Task: estimate the DFT-PBEsol result for InAl₄PAs₄ (R3m) (remark: without LO-TO splitting).
Answer: top zone-centre optical mode 427 cm-1